Calculated properties

We ran r2SCAN on YGaGeO5 (space group P21) and found that its magnetic moment is 0.00 μB per atom.
We ran r2SCAN on löllingite (iron diarsenide) and found that its magnetic moment is 0.00 μB per atom.
When NbOCl₂ (niobium oxydichloride) (space group C2) is calculated with r2SCAN+rVV10, the magnetic moment is 0.00 μB per atom.
When Al₄MgB (space group P6/mmm) is calculated with r2SCAN, the magnetic moment is 0.00 μB per atom.
When CuTiS2 (space group R3m) is calculated with PBEsol, the magnetic moment is 0.00 μB per atom.
We ran r2SCAN on Na₃BH₄ (space group I4̄m2) and found that its magnetic moment is 0.00 μB per atom.
When Au₅Mg₄LiGe₅ (space group P6₃mc) is calculated with r2SCAN, the magnetic moment is 0.00 μB per atom.
When Ag₂BaSb₂ (space group C2/m) is calculated with r2SCAN+rVV10, the magnetic moment is 0.00 μB per atom.
We ran r2SCAN+rVV10 on cubic ZrO2 (space group Fm-3m) and found that its magnetic moment is 0.00 μB per atom.
When LiSnN₃H₆ (space group P2₁/c) is calculated with r2SCAN+rVV10, the magnetic moment is 0.00 μB per atom.
When NaHS (sodium bisulfide) (space group R3m) is calculated with rev-vdW-DF2, the magnetic moment is 0.00 μB per atom.
We ran LDA on Ca₂H₂Br (space group P3̄m1) and found that its magnetic moment is 0.00 μB per atom.